First-principles data

gaseous NiCp2⁻, doublet, rearranged, anion of: bis(cyclopentadienyl)nickel by ωB97X-D3(BJ) -> stockholder (Hirshfeld) charge on Ni 0.13 e, Hirshfeld spin population ρ_spin(Ni) 0.89
monoclinic ZrO2 [P21/c, no. 14], substitutional tungsten impurity at the zirconium site, in its lowest form at each charge by HSE06 (remark: not checked against measurements) -> shift of the defect formation energy on -1.5% hydrostatic volume change, q = +2, Fermi level pinned at the valence band maximum -103 meV, shift of the defect formation energy on +1.5% hydrostatic volume change, q = +2, Fermi level pinned at the valence band maximum 63 meV, strain-induced shift in formation energy under -2% in-plane biaxial strain on (001), q = +2, EF = E_VBM -464 meV, strain-induced shift in formation energy under +2% in-plane biaxial strain on (001), q = +2, EF = E_VBM 245 meV, ΔE^f (q = +2, EF = Ev, σ ∥ [100], ε = -1%) -98 meV, ΔE^f (q = +2, EF = Ev, σ ∥ [100], ε = +1%) 94 meV
amorphous InGaZnO4 (cooled at 270 K/ps), O atom (bonded to 3 In; 2.98 Å from the defect) at an O vacancy (charge 0; the missing O was bonded to 2 In and 2 Zn; nearest metals Zn at 1.5 Å, Zn at 1.9 Å, In at 1.9 Å, In at 2.4 Å and Ga at 3.5 Å) by LAK on r2SCAN geometries (remark: such values missed their lab check; a learned potential made the glass) -> ¹⁷O NMR quadrupolar coupling parameter C_Q 6.08 MHz
gaseous GaOI, name: iodooxogallium by PBE0-D3(BJ)//ωB97X-D3(BJ) (remark: not checked against measurements) -> vertical ionization energy 9.68 eV, first adiabatic ionization energy 9.47 eV, EA_ad 1.95 eV
a single Ru adatom on monolayer 1T-HfS2, unreacted with the surface by PBEsol (remark: the same calculation in r2SCAN+rVV10 missed its lab check) -> energy required to remove the adatom from the surface to vacuum as a free atom 5.70 eV
elementary step cyclo[C(CC)CHCHC(CH2)CHCH]* → cyclo[C(CC)CHCHC(CH)CHCH]* + H* on the Ru(0001) surface by r2SCAN+rVV10//rev-vdW-DF2 (remark: not checked against measurements) -> reaction energy for separately adsorbed reactants and products -0.05 eV
the gas-phase dissociative ionization e⁻ + SeMe(NHMe) → Se(NHMe)⁺ + CH3 + 2 e⁻ by ωB97M-V//ωB97X-D3(BJ) (remark: not checked against measurements) -> 0 K thermochemical limit for the reaction 10.36 eV
reaction Mo(CH2CHCH2)Cp(CO)2* + O* → Mo(CH2CCH2)Cp(CO)2* + OH* on Mo(111) by optB88-vdW//rev-vdW-DF2 (remark: the same calculation in rev-vdW-DF2 missed its lab check) -> ETS − EIS, with the reactants adsorbed separately as the initial state 0.92 eV
free-standing α-Al2O3(0001) thin film (corundum, R-3c, 8 cation layers), indexed on a 4.8 × 4.8 × 13.0 Å cell, with 1 HCl taken up on each face per 20 Å² cell by LDA on r2SCAN+rVV10 geometries (remark: not checked against measurements) -> surface energy σ (mean of both faces, relative to the crystal and free HCl at 0 K) 0.37 J/m², energy above the bulk α polymorph (corundum, R-3c) plus free HCl at 0 K 56.5 meV per cation, adsorption energy per HCl relative to the bare film (negative if favorable) -2.019 eV
rearranged form of bare β-Ga2O3(010), after adsorbing 2.9 HCl per nm², removal of one surface atom as H2O(g), 1.37 nm² cell by r2SCAN+rVV10 (remark: not checked against measurements; an upper bound) -> ΔE_removal at the most favorable site found, with any ligands drawn from the surface 2.16 eV
(01-12) surface of α-AlF3 at its pentacoordinate site, ligand transfer F* + SiCl2(CH3)2 → Cl* + SiFCl(CH3)2, which hands Cl to a top Al atom (originally bonded to 5 F), 1.92 nm² cell by transition-state theory on HSE06-D3(BJ)//r2SCAN+rVV10 (remark: r2SCAN+rVV10 missed its lab check on barriers; the products lie above the transition state) -> log10 r (r in s⁻¹ per free site) from the gas phase at 1 Torr, 350 °C 4.0, log10 k (k in s⁻¹) at 150 °C, starting from the adsorbed state 7.4, log10 k (k in s⁻¹) at 250 °C, starting from the adsorbed state 8.3, log10 k (k in s⁻¹) at 350 °C, starting from the adsorbed state 8.9
cubic Sc2O3 [Ia-3, no. 206], substitutional phosphorus impurity at the scandium site, on the 8a site with 6 O neighbours at a mean 2.12 Å by r2SCAN -> phosphorus Bader net charge at a total defect charge of +2 3.67 e, phosphorus Bader net charge at a total defect charge of 0 2.27 e
AlN(0001), with OH on three in four of the top Al atoms and H2O on the rest, band of the torsion of OH bonded to Al (mixed with the torsion of OH2 bonded to Al; one mode per cell), 1.0 nm² cell by rev-vdW-DF2 (remark: not checked against measurements; the slab has an unscreened polarization field) -> per-cell infrared absorption intensity for light polarized normal to the surface 0.8 km/mol
amorphous indium-zinc oxide (1:3 In:Zn), O atom (bonded to 4 Zn; 3.48 Å from the defect) at interstitial H (charge +1; as a hydroxyl; nearest metals Zn at 2.4 Å, Zn at 2.4 Å, Zn at 2.5 Å, Zn at 2.9 Å and Zn at 2.9 Å) by r2SCAN (remark: not checked against measurements; a learned potential made the glass; without the cell's charged background, about 0.2 eV higher per unit of positive charge; with the core hole its sign may differ) -> O 1s binding energy shift in the initial-state approximation, relative to the O mean in the pristine film 0.16 eV, initial-state O 1s core-level shift (CLS) from the same atom's binding energy in the pristine structure 0.06 eV
O vacancy with added NH near the interface of amorphous SiO2 on amorphous InGaZnO4, 6.4 Å into the amorphous InGaZnO4 from interface 1 by r2SCAN (remark: one site in one model; a nearby site is lower; a lower state of another sort isn't counted; a lower structure may be missing; not checked against measurements) -> energy gained on binding a free NH radical with the Fermi level at the bottom of the amorphous InGaZnO4 conduction band 4.37 eV
polar Pca2₁ phase of ZrO2 with 3.12 cat.% Sr and compensating vacancies on 1.56% of O sites, (001) film at -3% biaxial strain, one quasi-random Zr31SrO63 cell, single domain, axis 1 the long one and 3 along the polarization as counted from fluorite by PBEsol (remark: not checked against measurements) -> elastic modulus C11 426 GPa, elastic modulus C22 343 GPa, elastic modulus C33 385 GPa, elastic modulus C23 144 GPa, elastic modulus C13 141 GPa, elastic modulus C12 201 GPa
gaseous (cyclopentadienyl)tris(dimethylamido)hafnium (HfCp(NMe2)3), Hf atom (bonded to 3 N and 5 C), isolated molecule by PBEsol ΔSCF on r2SCAN+rVV10 geometries (remark: its lab check passed, but lacked some of these elements; less sure for a transition metal in a compound) -> XPS chemical shift of Hf 4f7/2 vs. Hf bonded to 4 Cl in HfCl4(g) -3.72 eV
oxygen vacancy near the Si4O5N2/Si(001) interface, 4.7 Å into the amorphous Si4O5N2 from interface 1, at a site bonded to 2 Si by HISS (remark: one site in one model; shallow levels aren't counted; the defect moves or rebonds away from this site; probably a metastable form) -> equilibrium charge state at EF = E_VBM of Si 2 e
Bi-doped 3C-SiC (F-43m) with 3.7% of the C sites substituted (1.8×10²¹ cm⁻³), periodic array of neutral dopants, at the undoped r2SCAN lattice, no spin-orbit coupling by LAK on r2SCAN geometries (remark: not checked against measurements) -> Fermi level relative to the conduction band minimum of the undoped host at the same electron concentration with a jellium background 0.699 eV
Al-doped 3C-SiC (F-43m, 7.6×10²⁰ cm⁻³, 1.56% of C sites substituted), periodic array of neutral dopants, at the undoped r2SCAN lattice, no spin-orbit coupling by TASK on r2SCAN geometries (remark: not checked against measurements) -> band velocity relative to the undoped band's (corrected for the array's band folding, valence band, at the level that one hole per dopant would reach) 0.85, retained unfolding weight (valence band, at the level for 1 hole per dopant) 80 %, share of the band on Al (valence band, at the level that one hole per dopant would reach) 0.5 %, share of the band on the replaced atom before doping (valence band, at the level that one hole per dopant would reach) 1.1 %
oxygen vacancy near the a-HfO2/a-SiO2 interface, 2.7 Å into the amorphous HfO2 from interface 1, total charge +1, reaction: H in the O vacancy → the vacancy + H on a nearby anion by r2SCAN + harmonic transition-state theory (remark: one path at one site in one model; only H's modes are counted; no tunnelling; not checked against measurements) -> factor by which the forward reaction is faster with hydrogen than with deuterium at 125 °C 0.6, factor by which the forward reaction is faster with hydrogen than with deuterium at 400 °C 0.9, reverse-rate isotope ratio, H over D, at T = 125 °C 1.5, reverse-rate isotope ratio, H over D, at T = 400 °C 1.4
amorphous indium gallium oxide (In:Ga = 2:1 in atomic ratio) with interstitial hydrogen, 180-atom sample no. 4, Fermi level at the conduction band minimum, against ½H2 by HSE06 (relaxed in HSE06) (remark: a learned potential made the glass; not checked against measurements; includes a lasting rearrangement of the glass) -> formation energy of a hydroxyl with two nearby trapped electrons at the most stable site in charge state -1 0.17 eV
gaseous FeCp2, name: bis(cyclopentadienyl)iron by binary-encounter-Bethe (BEB) theory on Hartree-Fock orbitals with an ωB97M-V threshold (remark: not checked against measurements; its ionization threshold is unsure; Hartree-Fock's electronic state may differ from DFT's; may be too high, from the shift of the highest orbital) -> total electron-impact ionization cross section at 50 eV 28.3 Å², total electron-impact ionization cross section at 70 eV 29.2 Å², total electron-impact ionization cross section at 100 eV 28.1 Å², total electron-impact ionization cross section at 200 eV 22.2 Å², total electron-impact ionization cross section at 500 eV 13.1 Å², total electron-impact ionization cross section at 1000 eV 8.00 Å²
Y-doped wurtzite GaN with Y on 33.3% of cation sites, (0001) film at -3% biaxial strain, one quasi-random Ga32Y16N48 cell by LDA (remark: the same calculation in r2SCAN+rVV10 missed its lab check) -> in-plane optical dielectric constant (perpendicular to c) 6.46, electronic contribution-only relative permittivity ε∞,33, 3 ∥ c 6.56